crystal & system & functional & remark & spacing between cation layers 1 and 2 (counted from the polarization's positive face) [Å] & spacing between cation layers 2 and 3 (counted from the polarization's positive face) [Å] & spacing between cation layers 3 and 4 (counted from the polarization's positive face) [Å] & spacing between cation layers 4 and 5 (counted from the polarization's positive face) [Å] & spacing between cation layers 5 and 6 (counted from the polarization's positive face) [Å] & spacing between cation layers 6 and 7 (counted from the polarization's positive face) [Å] \\
\hline
vacuum-separated ZrO2 (101) slab containing 8 cation planes and constructed from the non-centrosymmetric orthorhombic structure (space group Pca2_1) & polar axis along c, under -1.5% biaxial strain, 1 OH⁻ adsorbed on the positive surface and 1 H⁺ on the negative surface per 36 Å² cell & r2SCAN+rVV10 & not checked against measurements & 1.699 & 1.848 & 1.855 & 1.858 & 1.827 & 1.940 \\